[r²SCAN+rVV10] Ca2PbO4 (Pbam, #55), (111) face: surface energy = 1.18 J/m2
[r2SCAN] CaNbO3 (Pnma), (012) surface (remark: perhaps lowered by a distortion): surface energy = 1.29 J/m2